Relaxed structures from a DFT study of interstitial H near the interface of SiO2 on relaxed Si0.25Ge0.75(001)

They can include metastable forms and reference structures, such as a clean host or a free molecule. Learned potentials proposed many of the starting structures, and made any amorphous part.

A periodic cell (Ge70H5O72Si66, charge -1), relaxed in r2SCAN:
213
Lattice="11.2212 0 0 0 11.2212 0 0.0683 0.5976 30.4881" pbc="T T T"
O 10.281 5.917 0.119
O 11.093 0.29 0.41
Ge 6.682 1.15 0.521
Ge 1.643 7.392 0.489
O 5.405 9.268 0.459
O 3.588 11.08 0.459
Si 9.803 4.371 0.572
Si 4.811 4.819 0.71
Si 6.716 6.354 0.742
Si 0.94 1.468 0.824
Si 10.077 10.313 0.873
Si 5.894 8.33 1.724
Si 2.746 0.352 1.809
Ge 5.667 2.918 1.927
Ge 2.901 5.781 1.874
Ge 0.095 8.593 2.005
Ge 8.34 0.154 2.058
Ge 11.063 3.045 2.163
Ge 8.421 5.573 2.202
Ge 4.167 1.579 3.321
Ge 4.294 7.24 3.284
Ge 7.042 9.785 3.339
Ge 1.578 10.001 3.325
Ge 1.482 4.373 3.373
Ge 9.821 7.181 3.391
Ge 9.727 1.571 3.533
Ge 7.038 4.185 3.558
Ge 5.581 11.281 4.69
Ge 0.032 0.097 4.761
Si 2.856 2.98 4.78
Ge 5.579 5.712 4.774
Ge 0.028 5.76 4.78
Si 2.914 8.597 4.752
Si 8.487 8.561 4.815
Si 8.427 2.914 4.984
Ge 1.437 1.569 6.135
Ge 7.059 7.139 6.139
Ge 1.469 7.195 6.128
Ge 6.995 1.462 6.192
Si 4.198 4.338 6.19
Si 9.859 4.351 6.201
Si 4.228 9.949 6.163
Si 9.853 9.935 6.177
Ge 5.635 8.568 7.541
Ge 5.6 2.934 7.568
Ge 0.028 2.958 7.572
Ge 2.824 5.747 7.564
Ge 8.458 5.739 7.577
Ge 0.03 8.565 7.571
Ge 8.462 11.314 7.579
Ge 2.844 11.355 7.551
Ge 9.838 1.55 8.994
Ge 4.202 1.557 9.017
Ge 1.437 4.339 9.006
Ge 7.056 4.311 8.995
Ge 4.221 7.175 8.979
Ge 9.828 7.171 9.01
Ge 7.051 9.929 9.003
Ge 1.451 9.951 9.006
Si 8.473 2.948 10.391
Si 2.843 2.978 10.404
Ge 5.61 5.732 10.379
Ge 11.213 5.717 10.408
Si 2.857 8.566 10.397
Si 8.434 8.568 10.399
Ge 5.636 11.355 10.408
Ge 11.242 11.354 10.419
Si 9.803 9.944 11.747
Ge 1.459 1.595 11.8
Ge 7.08 1.581 11.794
Si 9.819 4.31 11.787
Si 4.21 4.351 11.773
Ge 1.446 7.139 11.76
Ge 7.026 7.164 11.772
Si 4.236 9.946 11.763
Ge 8.42 5.71 13.149
Ge 11.179 8.529 13.094
Ge 5.654 3.04 13.166
Ge 11.241 2.992 13.224
Ge 2.822 5.702 13.208
Ge 5.587 8.558 13.193
Ge 2.904 11.374 13.155
Ge 8.481 11.351 13.191
Ge 1.386 9.95 14.422
Ge 4.335 1.597 14.585
Ge 9.837 1.59 14.641
Ge 9.829 7.077 14.559
Ge 4.133 7.178 14.636
Ge 7.08 9.908 14.587
Ge 1.444 4.33 14.734
Ge 6.992 4.453 14.688
Si 8.506 8.519 15.94
Si 2.661 8.59 15.92
Si 8.424 3.014 15.991
Ge 0.082 11.341 15.96
Ge 5.752 11.357 16.006
Si 2.883 2.867 16.056
Ge 11.239 5.81 16.141
Ge 5.558 5.918 16.147
Ge 3.764 10.363 17.041
Si 2.038 0.857 17.137
Si 10.308 9.507 17.115
Si 7.209 1.548 17.341
Si 0.833 7.832 17.254
Si 4.259 4.303 17.394
Si 7.053 7.387 17.435
Ge 9.896 4.205 17.495
H 10.913 3.164 17.988
O 8.42 0.902 18.284
O 7.72 6.267 18.401
O 3.288 5.09 18.512
O 6.496 8.553 18.472
H 3.962 10.007 18.511
Si 5.553 2.678 18.55
O 9.894 9.938 18.658
O 1.861 0.814 18.8
O 1.032 7.716 18.905
O 4.367 1.625 18.995
Si 8.879 5.51 19.232
Si 9.015 11.09 19.379
Si 2.927 1.604 19.732
O 0.886 5.243 19.687
Si 2.376 4.643 19.777
O 9.938 6.635 19.757
O 2.269 3.059 19.863
O 6.25 3.181 19.926
Si 0.316 6.734 19.976
Si 6.661 9.168 19.965
O 7.715 10.388 20.052
O 9.982 0.638 20.451
O 8.164 4.85 20.539
O 5.217 9.703 20.503
Si 6.721 4.271 21.003
O 7.153 8.017 21.015
O 5.579 5.417 21.059
O 3.188 1.017 21.198
O 2.982 5.141 21.178
O 3.987 7.519 21.291
O 0.635 7.225 21.475
Si 4.228 5.981 21.73
Si 4.429 9.005 21.748
Si 10.561 11.515 21.939
O 3.135 9.843 22.206
O 9.991 10.03 22.193
O 0.951 11.447 22.182
O 6.871 3.5 22.4
Si 2.56 11.357 22.387
Si 6.937 7.998 22.625
O 5.548 8.809 22.931
O 9.954 1.346 22.996
Si 0.505 6.993 23.068
O 6.87 6.482 23.167
O 4.211 5.827 23.34
O 11.014 5.586 23.399
O 8.156 8.662 23.402
Si 9.647 9.208 23.528
O 10.791 8.113 23.74
O 3.098 0.664 23.819
O 1.953 7.078 23.756
Si 6.6 3.058 23.925
O 5.232 2.218 24.057
Si 9.385 2.034 24.346
O 7.771 2.037 24.364
O 9.875 3.548 24.368
Si 3.192 6.361 24.489
Si 10.145 5.09 24.673
Si 7.163 5.943 24.677
O 6.587 4.428 24.806
O 8.764 5.911 24.843
O 9.606 10.145 24.808
Si 4.075 1.432 24.87
O 2.711 5.106 25.367
O 3.928 7.457 25.411
O 3.176 2.544 25.604
O 9.918 1.297 25.681
O 6.502 7.002 25.718
O 10.973 5.275 26.034
Si 10.243 10.972 26.006
O 4.72 11.657 25.986
O 0.626 10.735 26.101
Si 3.186 3.948 26.386
Si 5.174 7.642 26.431
O 5.265 9.214 26.821
O 4.634 4.285 26.998
Si 4.515 10.604 27.221
O 2.917 10.364 27.354
O 9.585 10.454 27.387
Si 1.46 11.021 27.474
Si 10.716 5.044 27.618
O 1.458 1.388 27.685
O 2.224 3.863 27.653
O 4.926 6.786 27.779
O 10.958 3.454 27.923
O 9.215 5.551 27.964
O 6.764 4.85 28.206
Si 5.2 5.231 28.178
Si 1.188 2.837 28.329
O 0.555 5.996 28.399
O 10.45 8.212 28.625
Si 10.33 9.811 28.675
O 0.65 10.345 28.697
O 5.034 11.164 28.663
Si 7.997 5.478 29.035
Si 0.114 7.129 29.482
O 4.53 4.986 29.628
O 7.446 6.891 29.676
H 7.448 2.281 29.763
O 1.49 2.756 29.904
O 9.518 10.294 29.976
H 10.737 4.289 30.057
O 8.44 4.526 30.261
Si 5.116 11.314 30.307
H 2.741 9.006 30.477

A periodic cell (Ge70H5O72Si66, charge +1), relaxed in HSE06:
213
Lattice="11.2212 0 0 0 11.2212 0 0.0683 0.5976 30.4881" pbc="T T T"
H 5.854 0.379 0.12
O 10.516 5.552 0.105
O 11.172 0.334 0.342
O 5.312 9.21 0.442
O 3.483 11.044 0.442
Ge 1.647 7.41 0.474
Ge 7.117 1.647 0.669
Si 4.782 4.89 0.727
Si 0.994 1.506 0.806
Si 6.704 6.382 0.758
Si 10.145 10.377 0.82
Si 9.632 4.497 0.955
Si 5.889 8.358 1.736
Si 2.741 0.371 1.846
Ge 2.905 5.855 1.891
Ge 5.66 3.081 2.03
Ge 0.13 8.655 1.97
Ge 8.484 0.214 2.112
Ge 11.097 3.058 2.126
Ge 8.328 5.785 2.37
Ge 4.202 1.59 3.325
Ge 4.313 7.283 3.313
Ge 7.041 9.863 3.306
Ge 1.487 4.434 3.355
Ge 9.89 7.308 3.443
Ge 1.592 10.034 3.35
Ge 9.8 1.642 3.597
Ge 7.046 4.262 3.682
Ge 5.615 0.111 4.712
Ge 0.086 0.15 4.805
Si 2.865 3.025 4.757
Ge 0.053 5.811 4.797
Ge 5.577 5.798 4.85
Si 2.939 8.646 4.771
Si 8.495 8.659 4.82
Si 8.467 2.963 5.034
Ge 1.495 7.245 6.146
Ge 7.019 1.507 6.22
Ge 1.486 1.624 6.163
Si 4.192 4.38 6.196
Si 9.888 4.413 6.23
Ge 7.088 7.222 6.167
Si 4.252 9.997 6.178
Si 9.87 10.004 6.193
Ge 2.878 0.181 7.574
Ge 0.057 3.008 7.587
Ge 5.606 2.983 7.574
Ge 2.834 5.787 7.584
Ge 8.48 5.799 7.594
Ge 0.042 8.614 7.577
Ge 5.653 8.626 7.567
Ge 8.483 11.362 7.608
Ge 4.228 1.6 9.04
Ge 9.864 1.598 9.007
Ge 1.456 4.381 9.031
Ge 7.069 4.36 8.995
Ge 4.241 7.215 8.989
Ge 9.85 7.22 9.028
Ge 1.47 9.994 9.013
Ge 7.07 9.976 9.028
Si 2.859 3.013 10.42
Si 8.486 2.991 10.389
Ge 5.625 5.772 10.389
Ge 11.228 5.758 10.423
Si 2.87 8.602 10.4
Si 8.449 8.605 10.414
Ge 0.042 11.394 10.429
Ge 5.655 11.397 10.429
Ge 1.476 1.627 11.815
Ge 7.102 1.622 11.8
Si 9.83 4.345 11.789
Si 4.227 4.386 11.779
Ge 1.467 7.175 11.769
Ge 7.041 7.197 11.785
Si 4.248 9.976 11.766
Si 9.822 9.979 11.751
Ge 11.19 8.557 13.096
Ge 11.248 3.024 13.226
Ge 5.669 3.071 13.166
Ge 2.837 5.731 13.212
Ge 8.431 5.734 13.155
Ge 5.592 8.585 13.199
Ge 2.917 11.395 13.163
Ge 8.498 11.381 13.189
Ge 1.399 9.966 14.428
Ge 4.35 1.619 14.579
Ge 9.848 1.615 14.642
Ge 9.844 7.101 14.559
Ge 4.143 7.202 14.647
Ge 7.097 9.933 14.579
Ge 1.453 4.36 14.733
Ge 7.006 4.471 14.692
Si 8.513 8.537 15.931
Si 2.662 8.605 15.931
Ge 0.088 11.356 15.949
Si 2.888 2.881 16.035
Si 8.434 3.029 15.994
Ge 5.765 11.378 15.992
Ge 11.243 5.829 16.141
Ge 5.569 5.925 16.143
Ge 3.778 10.386 17.025
Si 2.048 0.871 17.11
Si 10.313 9.524 17.107
Si 7.214 1.562 17.34
Si 0.831 7.846 17.27
Si 4.262 4.301 17.375
Si 7.066 7.388 17.423
Ge 9.917 4.208 17.491
H 10.937 3.16 17.963
O 8.403 0.913 18.296
O 7.762 6.275 18.368
Si 5.537 2.672 18.529
O 3.293 5.076 18.491
O 6.487 8.539 18.453
H 3.984 10.036 18.496
O 9.886 9.96 18.637
O 1.857 0.817 18.765
O 1.01 7.714 18.919
O 4.354 1.616 18.956
Si 8.886 5.502 19.227
Si 8.995 11.086 19.376
O 0.893 5.227 19.645
Si 2.922 1.593 19.705
O 2.271 3.046 19.843
Si 2.379 4.626 19.751
O 9.943 6.604 19.787
O 6.207 3.184 19.908
Si 6.647 9.151 19.946
Si 0.321 6.704 19.981
O 7.7 10.367 20.031
O 9.947 0.609 20.475
O 8.144 4.825 20.504
O 5.204 9.684 20.483
Si 6.697 4.269 20.973
O 5.577 5.432 21.036
O 7.135 7.999 20.991
O 3.181 0.995 21.165
O 2.984 5.119 21.151
O 3.956 7.511 21.26
O 0.656 7.133 21.496
Si 4.216 5.979 21.692
Si 4.414 8.988 21.722
Si 10.553 11.457 21.939
O 3.129 9.832 22.191
O 10.057 9.945 22.181
O 0.942 11.45 22.157
Si 2.546 11.341 22.35
O 6.83 3.497 22.371
Si 6.924 7.98 22.597
O 5.527 8.77 22.907
O 9.913 1.222 23.04
Si 0.488 6.888 23.078
O 6.893 6.467 23.151
O 4.208 5.83 23.302
O 11.01 5.471 23.406
O 8.134 8.666 23.363
Si 9.65 9.13 23.497
O 10.736 7.984 23.729
O 3.064 0.65 23.791
O 1.91 6.973 23.825
Si 6.55 3.039 23.882
O 5.178 2.212 24.035
Si 9.306 1.94 24.345
O 7.699 1.998 24.316
O 9.851 3.433 24.372
Si 3.195 6.271 24.48
Si 7.162 5.898 24.642
Si 10.122 4.972 24.656
Si 4.07 1.362 24.837
O 6.545 4.401 24.78
O 8.756 5.81 24.846
O 9.627 10.042 24.796
O 2.81 4.961 25.326
O 3.912 7.331 25.462
O 9.733 1.203 25.724
O 3.214 2.402 25.716
O 6.516 6.953 25.701
O 4.74 11.531 25.896
O 10.941 5.117 26.036
Si 10.163 10.9 26.004
O 0.557 10.8 26.107
Si 3.226 3.849 26.402
Si 5.184 7.543 26.428
O 5.204 9.115 26.837
O 4.647 4.172 27.104
Si 4.451 10.517 27.126
O 2.851 10.366 27.287
O 9.54 10.287 27.371
Si 1.393 11.005 27.473
O 2.176 3.831 27.605
Si 10.722 5.03 27.618
O 1.368 1.347 27.838
O 5.035 6.691 27.8
O 9.218 5.5 28.016
O 10.953 3.514 28.18
Si 5.228 5.145 28.242
O 0.553 6.069 28.297
Si 1.199 2.842 28.391
O 6.779 4.708 28.421
O 4.929 11.081 28.605
Si 10.279 9.743 28.695
O 0.619 10.205 28.652
O 10.31 8.146 28.883
Si 8.059 5.385 29.12
Si 0.138 7.063 29.505
H 7.402 2.307 29.648
O 4.504 4.984 29.683
O 7.557 6.799 29.774
O 1.606 2.842 29.951
O 9.51 10.399 29.955
Si 4.896 11.145 30.211
O 8.624 4.427 30.35
H 2.713 9.008 30.38

A periodic cell (Ge70H5O72Si66, net moment 1 μB), relaxed in HSE06:
213
Lattice="11.2212 0 0 0 11.2212 0 0.0683 0.5976 30.4881" pbc="T T T"
O 10.535 5.571 0.127
O 11.147 0.312 0.384
Ge 6.691 1.22 0.526
Ge 1.656 7.416 0.504
O 5.4 9.304 0.464
O 3.593 11.122 0.463
Si 0.98 1.484 0.821
Si 4.79 4.836 0.75
Si 6.682 6.377 0.759
Si 10.089 10.373 0.847
Si 9.624 4.485 0.92
Si 5.893 8.38 1.727
Si 2.772 0.38 1.83
Ge 2.902 5.827 1.9
Ge 8.352 0.209 2.044
Ge 5.669 2.955 1.965
Ge 0.101 8.646 1.985
Ge 11.067 3.04 2.124
Ge 8.311 5.749 2.357
Ge 4.303 7.28 3.299
Ge 7.052 9.828 3.335
Ge 1.589 10.034 3.33
Ge 4.171 1.605 3.352
Ge 1.463 4.412 3.357
Ge 9.865 7.277 3.445
Ge 9.721 1.605 3.537
Ge 7.01 4.198 3.624
Ge 5.594 11.311 4.701
Ge 0.045 0.142 4.763
Si 2.829 3.012 4.781
Ge 0.034 5.789 4.798
Ge 5.568 5.761 4.811
Si 2.922 8.634 4.763
Si 8.481 8.619 4.843
Si 8.444 2.945 5.011
Ge 1.48 7.231 6.138
Ge 7.001 1.49 6.207
Ge 1.439 1.601 6.155
Si 4.178 4.371 6.191
Si 9.864 4.387 6.223
Ge 7.065 7.178 6.163
Si 4.236 9.982 6.174
Si 9.861 9.987 6.185
Ge 2.852 0.164 7.563
Ge 0.031 2.99 7.589
Ge 5.593 2.967 7.566
Ge 2.823 5.779 7.58
Ge 8.463 5.772 7.595
Ge 0.033 8.602 7.574
Ge 5.637 8.602 7.558
Ge 8.468 11.348 7.597
Ge 4.209 1.587 9.028
Ge 9.843 1.58 9.01
Ge 7.054 4.338 9
Ge 1.442 4.366 9.023
Ge 4.227 7.203 8.992
Ge 9.836 7.204 9.021
Ge 1.458 9.979 9.015
Ge 7.058 9.957 9.017
Si 2.848 3.002 10.416
Si 8.472 2.975 10.398
Ge 11.218 5.746 10.419
Ge 5.614 5.758 10.39
Si 2.861 8.591 10.406
Si 8.438 8.593 10.411
Ge 0.029 11.381 10.429
Ge 5.642 11.383 10.419
Ge 1.467 1.616 11.814
Ge 7.087 1.605 11.803
Si 9.822 4.334 11.79
Si 4.216 4.374 11.781
Ge 1.456 7.162 11.772
Ge 7.032 7.186 11.784
Si 4.241 9.967 11.769
Si 9.811 9.966 11.753
Ge 11.184 8.549 13.1
Ge 11.244 3.015 13.229
Ge 5.66 3.06 13.171
Ge 2.831 5.722 13.217
Ge 8.425 5.727 13.157
Ge 5.588 8.578 13.203
Ge 2.912 11.39 13.165
Ge 8.489 11.37 13.194
Ge 1.396 9.961 14.432
Ge 4.344 1.612 14.59
Ge 9.844 1.606 14.646
Ge 9.837 7.095 14.564
Ge 7.09 9.926 14.589
Ge 1.45 4.35 14.739
Ge 7.002 4.463 14.695
Ge 4.141 7.194 14.653
Si 8.512 8.533 15.941
Si 2.661 8.601 15.935
Si 8.433 3.023 15.998
Ge 0.091 11.354 15.958
Ge 5.762 11.375 16.006
Si 2.888 2.879 16.05
Ge 11.241 5.824 16.144
Ge 5.572 5.923 16.153
Ge 3.773 10.38 17.038
Si 2.049 0.871 17.129
Si 10.316 9.521 17.113
Si 0.831 7.84 17.271
Si 7.219 1.559 17.353
Si 4.271 4.298 17.388
Si 7.072 7.388 17.44
Ge 9.916 4.205 17.496
H 10.936 3.159 17.972
O 8.415 0.913 18.306
O 7.767 6.276 18.389
Si 5.548 2.671 18.548
O 3.311 5.079 18.51
O 6.502 8.54 18.475
H 3.976 10.024 18.509
O 9.894 9.955 18.646
O 1.863 0.826 18.787
O 1.013 7.708 18.92
O 4.365 1.611 18.968
Si 8.893 5.495 19.238
Si 9.013 11.089 19.386
Si 2.936 1.596 19.724
O 0.911 5.225 19.663
Si 2.4 4.633 19.773
O 9.954 6.593 19.802
O 2.297 3.053 19.871
O 6.205 3.181 19.935
Si 0.332 6.702 19.989
Si 6.663 9.159 19.965
O 7.717 10.375 20.048
O 9.976 0.614 20.475
O 8.153 4.815 20.517
O 5.22 9.694 20.498
Si 6.71 4.262 21
O 7.152 8.013 21.017
O 5.595 5.429 21.072
O 3.201 1.001 21.184
O 3.002 5.138 21.17
O 3.989 7.52 21.292
O 0.676 7.147 21.498
Si 4.236 5.986 21.726
Si 4.435 9.004 21.745
Si 10.577 11.475 21.946
O 3.144 9.842 22.207
O 10.077 9.964 22.184
O 0.965 11.466 22.182
O 6.856 3.493 22.398
Si 2.572 11.355 22.379
Si 6.943 8.006 22.625
O 5.551 8.807 22.928
O 9.931 1.252 23.03
Si 0.514 6.906 23.082
O 6.898 6.496 23.181
O 4.22 5.837 23.333
O 11.034 5.491 23.408
O 8.158 8.695 23.382
Si 9.678 9.152 23.506
O 10.756 8 23.726
O 3.106 0.66 23.813
O 1.935 7.005 23.826
Si 6.585 3.049 23.919
O 5.218 2.216 24.073
O 7.745 2.017 24.352
Si 9.353 1.96 24.357
O 9.885 3.459 24.377
Si 3.212 6.309 24.51
Si 10.145 5 24.664
Si 7.176 5.926 24.674
O 6.572 4.422 24.8
O 8.775 5.835 24.844
O 9.683 10.068 24.798
Si 4.096 1.382 24.877
O 2.802 5.014 25.365
O 3.939 7.384 25.465
O 9.83 1.216 25.714
O 3.213 2.447 25.698
O 6.53 6.984 25.728
O 10.964 5.16 26.037
Si 10.24 10.908 26.014
O 4.755 11.574 25.955
O 0.63 10.77 26.13
Si 3.222 3.878 26.42
Si 5.198 7.593 26.459
O 5.23 9.159 26.883
O 4.647 4.2 27.102
Si 4.518 10.584 27.23
H 7.632 1.59 27.426
O 9.591 10.309 27.371
O 2.913 10.427 27.395
Si 1.433 11.02 27.518
O 2.179 3.837 27.625
Si 10.72 5.068 27.621
H 7.261 2.18 27.688
O 1.335 1.371 27.822
O 5.019 6.717 27.808
O 9.216 5.559 27.981
O 10.941 3.544 28.161
Si 5.23 5.17 28.247
O 0.565 6.081 28.311
Si 1.177 2.859 28.398
O 6.785 4.743 28.379
Si 10.305 9.755 28.71
O 0.644 10.224 28.686
O 5.046 11.17 28.665
O 10.34 8.157 28.877
Si 8.062 5.409 29.099
Si 0.157 7.076 29.525
O 4.509 4.993 29.682
O 7.532 6.81 29.768
O 1.561 2.834 29.957
O 9.505 10.39 29.954
O 8.656 4.45 30.283
Si 5.115 11.347 30.299
H 2.729 9.027 30.445

A periodic cell (Ge70H5O72Si66, charge -1), relaxed in HSE06:
213
Lattice="11.2212 0 0 0 11.2212 0 0.0683 0.5976 30.4881" pbc="T T T"
H 2.685 8.452 0.006
Ge 6.856 1.327 0.152
O 10.581 5.592 0.167
O 11.143 0.297 0.416
Ge 1.684 7.43 0.543
O 5.377 9.295 0.492
O 3.595 11.116 0.489
Si 0.975 1.472 0.842
Si 4.826 4.795 0.788
Si 6.686 6.384 0.787
Si 9.646 4.508 0.939
Si 10.057 10.383 0.892
Si 5.894 8.391 1.747
Si 2.787 0.387 1.843
Ge 5.742 2.846 1.877
Ge 2.927 5.813 1.915
Ge 8.261 0.254 1.971
Ge 0.098 8.652 2.008
Ge 11.059 3.031 2.143
Ge 8.313 5.744 2.381
Ge 4.2 1.634 3.34
Ge 4.312 7.276 3.317
Ge 7.077 9.85 3.332
Ge 1.592 10.04 3.344
Ge 1.467 4.404 3.364
Ge 9.682 1.57 3.512
Ge 9.867 7.273 3.463
Ge 6.985 4.156 3.59
Ge 5.591 11.31 4.692
Ge 0.032 0.145 4.759
Si 2.84 3.004 4.782
Ge 5.579 5.74 4.804
Ge 0.036 5.78 4.807
Si 2.924 8.632 4.772
Si 8.477 8.623 4.849
Si 8.441 2.939 4.997
Ge 1.481 7.227 6.146
Ge 7 1.487 6.201
Ge 1.437 1.598 6.151
Si 4.181 4.368 6.194
Si 9.859 4.375 6.222
Ge 7.067 7.167 6.16
Si 4.242 9.984 6.176
Si 9.862 9.985 6.19
Ge 2.85 0.161 7.562
Ge 0.03 2.984 7.59
Ge 5.596 2.962 7.568
Ge 2.827 5.776 7.586
Ge 8.463 5.764 7.596
Ge 0.033 8.599 7.579
Ge 5.639 8.596 7.556
Ge 8.467 11.348 7.598
Ge 4.208 1.584 9.03
Ge 9.842 1.578 9.015
Ge 7.055 4.333 9.005
Ge 1.442 4.362 9.025
Ge 4.228 7.202 8.997
Ge 9.835 7.199 9.024
Ge 1.46 9.976 9.02
Ge 7.059 9.953 9.018
Si 2.849 2.999 10.421
Si 8.473 2.972 10.406
Ge 11.219 5.743 10.424
Ge 5.615 5.755 10.395
Si 2.862 8.59 10.414
Si 8.439 8.59 10.416
Ge 0.029 11.377 10.434
Ge 5.642 11.379 10.421
Ge 1.467 1.613 11.819
Ge 7.086 1.6 11.809
Si 9.823 4.332 11.798
Si 4.217 4.372 11.787
Ge 1.456 7.16 11.777
Ge 7.032 7.183 11.79
Si 4.243 9.965 11.777
Si 9.812 9.963 11.759
Ge 11.185 8.547 13.108
Ge 11.245 3.013 13.237
Ge 5.66 3.057 13.178
Ge 2.831 5.72 13.224
Ge 8.426 5.726 13.165
Ge 5.59 8.575 13.211
Ge 2.912 11.388 13.173
Ge 8.489 11.367 13.202
Ge 1.397 9.959 14.441
Ge 4.345 1.611 14.6
Ge 9.838 7.095 14.573
Ge 7.091 9.923 14.6
Ge 9.845 1.603 14.653
Ge 1.451 4.348 14.747
Ge 7.002 4.46 14.703
Ge 4.14 7.193 14.66
Si 2.661 8.6 15.946
Si 8.432 3.019 16.009
Si 8.514 8.533 15.954
Ge 0.093 11.354 15.969
Ge 5.764 11.373 16.018
Si 2.888 2.877 16.061
Ge 11.242 5.824 16.153
Ge 5.573 5.923 16.161
Si 2.05 0.871 17.143
Si 10.318 9.522 17.126
Ge 3.773 10.379 17.05
Si 0.831 7.839 17.283
Si 7.22 1.557 17.366
Si 4.27 4.299 17.396
Si 7.071 7.387 17.45
Ge 9.914 4.206 17.504
H 10.933 3.162 17.989
O 8.413 0.916 18.33
O 7.763 6.276 18.403
O 3.309 5.078 18.521
O 6.504 8.541 18.488
H 3.974 10.023 18.522
Si 5.549 2.674 18.556
O 9.9 9.961 18.662
O 1.866 0.828 18.803
O 1.014 7.708 18.933
O 4.367 1.615 18.984
Si 8.892 5.494 19.248
Si 9.017 11.09 19.405
Si 2.939 1.598 19.739
O 0.909 5.226 19.679
Si 2.4 4.635 19.785
O 9.952 6.594 19.811
O 2.298 3.055 19.889
O 6.209 3.186 19.942
Si 0.33 6.703 20.002
Si 6.667 9.155 19.978
O 7.724 10.368 20.067
O 9.978 0.617 20.496
O 8.154 4.818 20.53
O 5.225 9.693 20.512
Si 6.71 4.264 21.012
O 7.152 8.006 21.028
O 5.593 5.429 21.081
O 3.208 1.004 21.2
O 3.001 5.146 21.18
O 3.993 7.523 21.314
O 0.668 7.152 21.51
Si 4.237 5.987 21.743
Si 4.442 9.007 21.764
Si 10.585 11.486 21.969
O 3.154 9.849 22.225
O 10.079 9.979 22.213
O 0.975 11.469 22.194
O 6.854 3.493 22.407
Si 2.581 11.362 22.401
Si 6.949 7.999 22.637
O 5.563 8.811 22.941
O 9.952 1.274 23.049
Si 0.513 6.911 23.098
O 6.896 6.491 23.193
O 4.22 5.826 23.348
O 11.019 5.502 23.418
O 8.171 8.68 23.385
Si 9.682 9.159 23.532
O 10.774 8.017 23.747
O 3.113 0.667 23.831
O 1.94 6.995 23.828
Si 6.59 3.05 23.931
O 5.231 2.206 24.083
O 7.761 2.028 24.355
Si 9.369 1.97 24.384
O 9.905 3.467 24.421
Si 3.214 6.307 24.527
Si 10.149 5.015 24.692
Si 7.172 5.927 24.692
O 6.571 4.422 24.808
O 9.658 10.07 24.825
Si 4.106 1.384 24.904
O 8.77 5.838 24.859
O 2.805 5.02 25.389
O 3.941 7.396 25.461
O 9.831 1.214 25.733
O 3.228 2.463 25.706
O 6.523 6.99 25.735
Si 10.23 10.903 26.045
O 4.763 11.581 25.979
O 10.979 5.207 26.05
O 0.619 10.761 26.137
Si 3.237 3.886 26.448
Si 5.192 7.605 26.471
O 5.229 9.169 26.879
H 7.304 1.635 26.998
O 4.663 4.215 27.117
Si 4.519 10.591 27.265
O 9.592 10.301 27.399
O 2.906 10.433 27.375
Si 1.431 11.027 27.521
Si 10.736 5.101 27.64
H 7.29 1.88 27.703
O 2.195 3.836 27.65
O 1.323 1.384 27.799
O 5.001 6.729 27.812
O 9.237 5.609 27.986
O 10.946 3.565 28.148
Si 5.246 5.188 28.266
O 0.595 6.089 28.339
Si 1.171 2.862 28.405
O 6.812 4.804 28.358
Si 10.317 9.759 28.744
O 0.65 10.245 28.7
O 5.024 11.146 28.698
O 10.375 8.161 28.893
Si 8.079 5.457 29.107
Si 0.197 7.091 29.557
O 4.534 5.006 29.698
O 7.537 6.846 29.788
O 1.539 2.817 29.964
O 9.512 10.375 29.985
O 8.697 4.505 30.276
Si 5.164 11.388 30.354
